DFT results

With DFT-r2SCAN, we obtain for SrIr2Zn2B in P4/mmm an electric field gradient (EFG) Vzz at strontium nuclei of -4.68 ×10²¹ V/m², a quadrupole asymmetry parameter for strontium of 0.00, an absolute value of eQV_zz/h at the strontium nucleus of 34.5 MHz, a frequency of the uppermost Sr NQR line of 5.75 MHz, an electric field gradient (EFG) Vzz at zinc nuclei of -5.87 ×10²¹ V/m² and a quadrupole asymmetry parameter for zinc of 0.00.
With DFT-r2SCAN, we obtain for Hf4NiN2 in Cmcm an electric field gradient (EFG) Vzz at nickel nuclei of 4.37 ×10²¹ V/m², a quadrupole asymmetry parameter for nickel of 0.73, an absolute value of eQV_zz/h at the nickel nucleus of 17.1 MHz, a frequency of the uppermost Ni NQR line of 9.29 MHz, an electric field gradient (EFG) Vzz at nitrogen nuclei of 0.32 ×10²¹ V/m² and a quadrupole asymmetry parameter for nitrogen of 0.99.
With r2SCAN+rVV10, we obtain for MgIn2Te4 in P-42m an electric field gradient (EFG) Vzz at magnesium nuclei of 0.20 ×10²¹ V/m², a quadrupole asymmetry parameter for magnesium of 0.00, an absolute value of eQV_zz/h at the magnesium nucleus of 0.975 MHz, a frequency of the uppermost Mg NQR line of 0.292 MHz, an electric field gradient (EFG) Vzz at indium nuclei of 1.75 ×10²¹ V/m² and a quadrupole asymmetry parameter for indium of 0.19.
Calculations on NaPuI4 in C2/m with r2SCAN+rVV10 yield an electric field gradient (EFG) Vzz at sodium nuclei of 0.32 ×10²¹ V/m², a quadrupole asymmetry parameter for sodium of 0.09, an absolute value of eQV_zz/h at the sodium nucleus of 0.799 MHz and a frequency of the uppermost Na NQR line of 0.400 MHz.
With DFT-r2SCAN, we obtain for La2YPt2AgIn3 in Amm2 an electric field gradient (EFG) Vzz at silver nuclei of 3.08 ×10²¹ V/m² and a quadrupole asymmetry parameter for silver of 0.14.
Calculations on KPbPSe4 in P21/m with r2SCAN+rVV10 yield an electric field gradient (EFG) Vzz at phosphorus nuclei of 0.78 ×10²¹ V/m² and a quadrupole asymmetry parameter for phosphorus of 0.41.
Calculations on Sc6Sn2BiTe3 in C2/m with r2SCAN+rVV10 yield an electric field gradient (EFG) Vzz at tin nuclei of -0.68 ×10²¹ V/m², a quadrupole asymmetry parameter for tin of 0.27, an electric field gradient (EFG) Vzz at bismuth nuclei of 0.98 ×10²¹ V/m², a quadrupole asymmetry parameter for bismuth of 0.87, an absolute value of eQV_zz/h at the bismuth nucleus of 9.98 MHz and a frequency of the uppermost Bi NQR line of 1.56 MHz.
Calculations on NaLi3Ru2O6 in C2/m with DFT-r2SCAN yield an electric field gradient (EFG) Vzz at sodium nuclei of -0.51 ×10²¹ V/m², a quadrupole asymmetry parameter for sodium of 0.45, an absolute value of eQV_zz/h at the sodium nucleus of 1.28 MHz, a frequency of the uppermost Na NQR line of 0.662 MHz, an electric field gradient (EFG) Vzz at ruthenium nuclei of -5.50 ×10²¹ V/m² and a quadrupole asymmetry parameter for ruthenium of 0.26.
With r2SCAN+rVV10, we obtain for Pb5Bi2Te2Se6 in P-3m1 an electric field gradient (EFG) Vzz at bismuth nuclei of 0.105 ×10²¹ V/m², a quadrupole asymmetry parameter for bismuth of 0.00, an absolute value of eQV_zz/h at the bismuth nucleus of 1.07 MHz, a frequency of the uppermost Bi NQR line of 0.179 MHz, an electric field gradient (EFG) Vzz at tellurium nuclei of -3.41 ×10²¹ V/m² and a quadrupole asymmetry parameter for tellurium of 0.00.
With DFT-r2SCAN, we obtain for LiNdP4N8 in Pnma an electric field gradient (EFG) Vzz at lithium nuclei of 0.085 ×10²¹ V/m², a quadrupole asymmetry parameter for lithium of 0.76, an absolute value of eQV_zz/h at the lithium nucleus of 0.083 MHz and a frequency of the uppermost Li NQR line of 0.045 MHz.
With r2SCAN+rVV10, we obtain for Na2TlNbBr8 in P-1 an electric field gradient (EFG) Vzz at niobium nuclei of 3.36 ×10²¹ V/m², a quadrupole asymmetry parameter for niobium of 0.19, an absolute value of eQV_zz/h at the niobium nucleus of 26.0 MHz and a frequency of the uppermost Nb NQR line of 4.32 MHz.
With DFT-r2SCAN, we obtain for cubic SnO2 in Pa-3 an electric field gradient (EFG) Vzz at tin nuclei of 10.7 ×10²¹ V/m², a quadrupole asymmetry parameter for tin of 0.00, an electric field gradient (EFG) Vzz at oxygen nuclei of -10.6 ×10²¹ V/m², a quadrupole asymmetry parameter for oxygen of 0.00, an absolute value of eQV_zz/h at the oxygen nucleus of 6.58 MHz and a frequency of the uppermost O NQR line of 1.97 MHz.
With r2SCAN+rVV10, we obtain for Ag2AsPSe4 in P1 an electric field gradient (EFG) Vzz at arsenic nuclei of -15.2 ×10²¹ V/m², a quadrupole asymmetry parameter for arsenic of 0.25, an absolute value of eQV_zz/h at the arsenic nucleus of 115 MHz, a frequency of the uppermost As NQR line of 57.9 MHz, an electric field gradient (EFG) Vzz at phosphorus nuclei of -8.89 ×10²¹ V/m² and a quadrupole asymmetry parameter for phosphorus of 0.18.
Calculations on GaHfSe in P4/nmm with DFT-r2SCAN yield an electric field gradient (EFG) Vzz at gallium nuclei of -11.6 ×10²¹ V/m², a quadrupole asymmetry parameter for gallium of 0.00, an absolute value of eQV_zz/h at the gallium nucleus of 47.8 MHz, a frequency of the uppermost Ga NQR line of 23.9 MHz, an electric field gradient (EFG) Vzz at hafnium nuclei of -4.03 ×10²¹ V/m² and a quadrupole asymmetry parameter for hafnium of 0.00.
With r2SCAN+U, we obtain for In2NpCl6 in P42/mnm an electric field gradient (EFG) Vzz at indium nuclei of -1.21 ×10²¹ V/m², a quadrupole asymmetry parameter for indium of 0.16, an absolute value of eQV_zz/h at the indium nucleus of 22.6 MHz and a frequency of the uppermost In NQR line of 3.75 MHz.
With DFT-r2SCAN, we obtain for BaAg2Sn2 in I4/mmm an electric field gradient (EFG) Vzz at tin nuclei of -15.7 ×10²¹ V/m² and a quadrupole asymmetry parameter for tin of 0.00.